Calculated properties

amorphous oxide of In and Ga in the atomic ratio 1:2, H atom (neighbours Ga at 1.61 Å (which has 4 O), In at 2.11 Å (3 O); nearest O at 2.44 and 2.56 Å) at an O vacancy holding one H (charge 0; as H on metal; the missing O was bonded to 1 In and 3 Ga; nearest metals Ga at 2.1 Å, In at 2.1 Å, Ga at 2.3 Å, Ga at 2.4 Å and Ga at 3.3 Å)
functional: r2SCAN
remark: a learned potential made the glass; this form is never the stable one in HSE06
net s spin on the atom (in its PAW sphere): 0.017 electrons

Si(100)-(2×1), OH + H on every dimer, non-alternating (all OH on the same side of the dimer row), reaction O-H* + GaMe3 → O-GaMe2* + CH4 (first ligand exchange), surface supercell of 1.18 nm²
functional: transition-state theory on ωB97M-V//r²SCAN+rVV10
remark: r2SCAN+rVV10 missed its lab check on barriers
log10 of the rate of crossing the barrier in s⁻¹ (from the gas at 1 Torr, per free site, 100 °C): -1.5
log10 of the rate of crossing the barrier in s⁻¹ (from the gas at 1 Torr, per free site, 200 °C): -1.2
log10 of the rate of crossing the barrier in s⁻¹ (from the gas at 1 Torr, per free site, 300 °C): -0.9
log10 of the rate of crossing the barrier in s⁻¹ (from the gas at 1 Torr, per free site, 400 °C): -0.7
log10 of the rate constant of crossing the barrier in s⁻¹ (from the adsorbed state, 100 °C): -0.3
log10 of the rate constant of crossing the barrier in s⁻¹ (from the adsorbed state, 200 °C): 2.5

gas-phase dissociative ionization e⁻ + CoCp(C2H4)2 → Co(C2H4)2 + Cp⁺ + 2 e⁻
functional: B2GP-PLYP-D3(BJ)//ωB97X-D3(BJ)
remark: not checked against measurements; the double hybrid and the other functionals disagree
thermochemical threshold energy at 0 K: 12.96 eV

Ge(110) surface with each topmost Ge atom bonded to one H atom, etch step (*Ge)(*GeH)2GeH + H2O(g) → (*Ge)(*GeH)2Ge(OH) + H2(g) (H2O replacing H), in-plane cell area of 1.36 nm²
functional: transition-state theory on HSE06-D3(BJ)//r²SCAN+rVV10 with a ωB97M-V cluster correction
remark: r2SCAN+rVV10 missed its lab check on barriers
log10 of the rate of crossing the barrier in s⁻¹ (from the gas at 1 Torr, per free site, 25 °C): -27.8
log10 of the rate of crossing the barrier in s⁻¹ (from the gas at 1 Torr, per free site, 250 °C): -14.8
log10 of the rate of crossing the barrier in s⁻¹ (from the gas at 1 Torr, per free site, 600 °C): -7.7
log10 of the rate constant of crossing the barrier in s⁻¹ (from the adsorbed state, 25 °C): -21.2

low-density amorphous structure of InGaZnO4 at 5.53 grams per cubic centimetre, O atom (bonded to 1 In, 1 Ga and 1 Zn; 3.40 Å from the defect) at interstitial H (charge +1; as a hydroxyl; nearest metals Zn at 2.5 Å, In at 2.6 Å, Zn at 2.6 Å, Ga at 2.7 Å and Zn at 2.9 Å)
functional: LAK on r²SCAN geometries
remark: such values missed their lab check; a learned potential made the glass; the structure isn't a minimum in HSE06; includes a lasting rearrangement of the glass
quadrupole coupling C_Q of ¹⁷O: 5.36 MHz

As-doped Si (Fd-3m, 3.12 at.% substitutional As, 1.5×10²¹ cm⁻³), neutral dopants in a periodic supercell, undoped r2SCAN lattice parameters, without SOC
functional: TASK on r²SCAN geometries
remark: not checked against measurements
band velocity relative to the undoped band's (corrected for the array's band folding, at the Fermi surface): 0.99
spectral weight kept by the unfolded band (at the Fermi surface): 89 %
share of the band on As (at the Fermi surface): 6.8 %
share of the band on the replaced atom before doping (at the Fermi surface): 3.1 %

N2 on CO/Ru(0001) at a precoverage of 7.9 CO/nm², A = 1.02 nm²
functional: rev-vdW-DF2
net Bader charge on the adsorbate: -0.12 e
work function change on adsorption: 0.29 eV
highest harmonic wavenumber of the adsorbate: 2193 cm-1

O at a subsurface interstitial site of Al-terminated RuAl(100), O coverage of 1.4 atoms/nm², most favorable site at most 2.15 Å beneath the surface
functional: BEEF-vdW on rescaled rev-vdW-DF2 geometries
remark: the same calculation in rev-vdW-DF2 missed its lab check on pure metals
absorption energy (O taken from gaseous H2O minus H2, negative if exothermic): 2.69 eV
energy relative to O on the surface: 3.92 eV

bare NiSi(010), in the setting Pnma, whose b is the shortest axis, surface Si atom (bonded to H, 4 Ni and Si; 0.1 Å above the adsorbate-free surface's top heavy atom) beside reacted HI (split into I (on Si) and H (on Si)), coverage 0.89 per nm²
functional: RPBE ΔSCF on r²SCAN+rVV10 geometries
remark: its lab check passed, but had no case like this; the thin slab distorts; the surface is metastable, as it has a lower form; other products may be lower
core-level Si 2p3/2 binding energy (from the Fermi level, calibrated to one measured line): 99.23 eV
core-level Si 2p3/2 binding-energy shift (relative to the substrate's own line): -0.45 eV

bare Mo(110), tetrakis(dimethylamido)hafnium adsorbed on a full inhibitor layer of acetic acid (bound by AcOH → C2H3O* + O* + ½ H2; 3.9 per nm²), less one molecule per cell,, 1.54 nm² cell
functional: optB88-vdW//r²SCAN+rVV10
remark: not checked against measurements
molecular adsorption energy (negative if bound): -1.66 eV

Fe in place of Ti paired with a vacancy of O at the head-to-tail 90° domain wall on (101) in tetragonal PbTiO3, charge +1, defect at (0.5, 0.5, 0.5) and (1, 0.5, 0.5) of the non-polar parent's cell, one defect per 89 Å² of wall
functional: r²SCAN+rVV10
remark: not checked against measurements; a lower bound
barrier for the same area of wall without the defect: 0.043 eV

intermediate in the aqueous cleavage of the Si-C bond of Si(OH)3-CH(SiH3)2 (a cluster model of SiC or SiCO) by OH⁻, 3 further explicit waters, etchant at 1 mol/L, associative path; at this point: adduct
functional: ωB97M-V/SMD//B3LYP-D4
Si-C Wiberg bond order (bond to the leaving group): 0.68
intrinsic atomic orbital charge on the central Si: 1.77 e
intrinsic atomic orbital charge on the leaving C: -1.29 e

SiHF2/W(110)
functional: r²SCAN+rVV10//rev-vdW-DF2
remark: the same calculation in rev-vdW-DF2 missed its lab check
formation energy (against HF(g), SiH4(g) and H2(g)): -4.64 eV

SiF2I2(a) → SiFI2(a) + F(a) on the Si-terminated (111) face of TiSi2, Strukturbericht C54
functional: optB88-vdW//rev-vdW-DF2
remark: the same calculation in rev-vdW-DF2 missed its lab check; a lower path, on which other bonds change too, may exist; only an estimate, as no saddle converged
activation barrier from the adsorbed reactant: 0.77 eV
energy of the transition state relative to the gas-phase reactant: 0.19 eV

CH3C(CH)NCCH2* dissociation to CH3CCH* + CH2CN* on CoSi2(111)-Si
functional: harmonic transition-state theory on rev-vdW-DF2
remark: this method missed its lab check on barriers
log10 of the forward rate constant in s⁻¹ (200 °C): 0.7
log10 of the forward rate constant in s⁻¹ (300 °C): 2.8
log10 of the forward rate constant in s⁻¹ (400 °C): 4.3
log10 of the backward rate constant in s⁻¹ (300 °C, per site at unit coverages): 3.9

rhodium interstitial in amorphous Ta50Si20N30, largest-void insertion with ionic relaxation, mean of the per-site values
functional: r2SCAN
remark: a learned potential made the glass
Bader charge of Rh (at rest): -1.21 e
Bader volume of Rh (at rest): 19.1 Å³
magnetic moment of Rh (at rest): 0.0 μB
distance from Rh to its nearest atom (at rest): 2.30 Å

tetragonal (P42/nmc) ZrO2 with Ca on 3.12% of the cation sites and compensating vacancies on 1.56% of the O sites, clamped to the polar phase's (001) plane at -1% biaxial strain, in its own lowest orientation, one quasi-random Zr31CaO63 cell
functional: r²SCAN+rVV10
mean Bader charge of Ca: 1.58 e
mean Bader charge of Zr: 2.69 e
mean Bader charge of O: -1.35 e

rhodium (Rh) in Fm-3m, no. 225, exchange of a solute Cr atom with a neighboring Rh vacancy, hop length 2.69 Å, hop vector (0, 0.5, 0.5) in units of the lattice vectors a, b, c
functional: PBEsol + a wind-force scattering model
remark: the same calculation in r2SCAN missed its lab check; the calculated sign isn't robust; its sign is often wrong in transition metals
electron-wind coefficient K, the wind's effective charge times the resistivity (negative if pushed along the electron flow) (current along the jump): 30 μΩ cm

zincblende gallium arsenide in F-43m, no. 216, Al_{i} defect, defect charge of +3
functional: PBEsol
on-site force constant of Al (in any direction): 7.3 eV/Å²

vacuum-separated Hf0.5Zr0.5O2 (001) slab containing 8 cation layers and constructed from the monoclinic structure (space group P21/c), layered Hf/Zr ordering, 2 adsorbed H2O per face, 27 Å² surface cell
functional: r²SCAN+rVV10
remark: not checked against measurements; sensitive to the arrangement of H
mean bond length of O bound to 2 cations (at the face with the higher vacuum level): 2.04 Å
mean Bader charge of O bound to 2 cations (at the face with the higher vacuum level): -1.28 e
mean bond length of O bound to 3 cations (at the face with the higher vacuum level): 2.10 Å
mean Bader charge of O bound to 3 cations (at the face with the higher vacuum level): -1.31 e
mean bond length of OH bound to 2 cations (at the face with the higher vacuum level): 2.19 Å
mean Bader charge of OH bound to 2 cations (at the face with the higher vacuum level): -0.70 e

CH3CH2CH2C* on Si-terminated TiSi(210) (cell axes b < c < a)
functional: rev-vdW-DF2
shortest bond from adsorbate C to surface Si: 1.91 Å
shortest bond from adsorbate C to surface Ti: 2.05 Å
shortest bond from adsorbate H to surface Ti: 2.05 Å
longest C-C bond length within the adsorbate: 1.54 Å
C-H bond length within the adsorbate: 1.16 Å

P42/nmc HfO2 containing 6.25 cation% Mo and compensating cation vacancies on 3.12% of the cation sites, zero stress, one Hf29Mo2O64 special quasirandom structure (SQS)
functional: r²SCAN+rVV10
remark: not checked against measurements; the tetragonal cell is distorted, and is tetragonal only on average
shortest edge of the pseudocubic cell: 5.044 Å
middle edge of the pseudocubic cell: 5.067 Å
longest edge of the pseudocubic cell: 5.198 Å

B1 magnesium oxide, V_{Mg}-V_{Mg} associate, lowest formation energy configuration for each q
functional: HSE06
remark: the supercell may bias an open shell's anisotropy; not checked against measurements
lowest principal value of the elastic dipole (positive if it expands the crystal) (charge -2, Fermi level at the valence band top): 3.0 eV
middle principal value of the elastic dipole (positive if it expands the crystal) (charge -2, Fermi level at the valence band top): 8.0 eV
highest principal value of the elastic dipole (positive if it expands the crystal) (charge -2, Fermi level at the valence band top): 11.4 eV

amorphous SiO2 with 4.1 OH per nm², band of the O-H stretch of hydrogen-bonded OH bonded to Si (the 2nd highest in wavenumber of 3 such; one mode per cell) at the reacting site after the step O-H* + Hf(NEtMe)4 → O-Hf(NEtMe)3* + HNEtMe, 1.5 nm² cell
functional: r²SCAN+rVV10
remark: one small patch, and a learned potential made the glass; the product may have lower forms
mean length of the stretching bonds: 0.983 Å
Cartesian force constant between the bond's two atoms (along the bond): 39.1 eV/Å²
hydrogen-bond length from H to O: 1.65 Å

one added water molecule (whole or as two hydroxyls) in amorphous In-Zn oxide (In:Zn = 1:2), mean over sites beside voids
functional: HSE06 (relaxed in HSE06)
remark: a learned potential made the glass; not checked against measurements, and a related check on crystals missed
energy as two hydroxyls less that as the whole molecule: -0.67 eV

wurtzite ZnO with Mg on 16.7% of the cation sites, (0001) film at +3% biaxial strain, one quasi-random Zn40Mg8O48 cell
functional: r2SCAN
remark: not checked against measurements
lattice constant a: 3.338 Å
lattice constant c: 5.015 Å

HF2⁻-mediated Si–O bond scission in the SiO2 model cluster Si(OH)3-OSi(OH)3 in water, with 2 extra explicit water molecules and 1 M etchant, via an associative route
functional: LC-ωPBE-D3(BJ)/SMD//B3LYP-D4
remark: this method missed its lab check; the change with temperature is unreliable
log10 of the Eyring rate per bond in s⁻¹ (80 °C, 1 mol/L of etchant): 5.2

Al_4 cluster on the clean α-Al2O3(0001) surface, unreacted on the surface
functional: HSE06+D3(BJ)//r²SCAN+rVV10
remark: the same calculation in r2SCAN+rVV10 missed its lab check; the flat form isn't level
energy of the heaped or upright form less the flat-lying form: -0.61 eV

a shorted capacitor of tetragonal (P4mm) BaTiO3 (001) between SrO-ended SrRuO3(001) electrodes, 17 cation planes thick, ending in TiO2, at -2% biaxial strain, cubic perovskite SrRuO3 strained to fit the film, abrupt single-domain model, planes counted from the interface that the polarization points away from
functional: r²SCAN+rVV10
remark: not checked against measurements
density of states at the Fermi level in cation plane 7: 6.2e-08 per eV per cation
density of states at the Fermi level in cation plane 8: 2.1e-09 per eV per cation
density of states at the Fermi level in cation plane 9: 1.4e-07 per eV per cation
density of states at the Fermi level in cation plane 10: 4.3e-09 per eV per cation
density of states at the Fermi level in cation plane 11: 2e-06 per eV per cation
density of states at the Fermi level in cation plane 12: 1.1e-07 per eV per cation

non-polar Pbcn phase of ZrO2 with 25% of the cations replaced by Sn, zero stress, one Zr24Sn8O64 special quasirandom structure (SQS)
functional: r²SCAN+rVV10
effective coordination number of Sn: 5.9
mean bond length of Sn: 2.069 Å
effective coordination number of Zr: 5.8
mean bond length of Zr: 2.095 Å
effective coordination number of O: 2.9
mean bond length of O: 2.088 Å

gaseous ReF2, name: rhenium difluoride
functional: r²SCAN-D4//ωB97X-D3(BJ)
electronic energy of the quartet relative to the sextet: 0.46 eV

ZrO2 in the monoclinic P21/c phase, epitaxially strained to the (011) plane of the polar phase at -3% biaxial strain, in its own lowest-energy orientation
functional: r2SCAN
remark: not checked against measurements
mean static permittivity (at fixed strain): 21.2
static permittivity normal to the film (at fixed strain, with its long axis at about 45° to the film's normal, its twofold axis in the film's plane and the normal within its acute angle): 19.5
mean optical permittivity: 4.84
lowest principal static permittivity (at fixed strain): 17.1
middle principal static permittivity (at fixed strain): 21.3
highest principal static permittivity (at fixed strain): 25.1